DFT results

r²SCAN predicts that F incorporated on the Te sublattice (FTe) in CdTe (charge -1, atom: Te with 4 Cd at 2.81 to 2.99 Å, 4.6 Å from the defect) has a Bader charge of Te (ground state) of -0.61 e and a change in the Bader charge of Te (from the perfect crystal) of -0.01 e.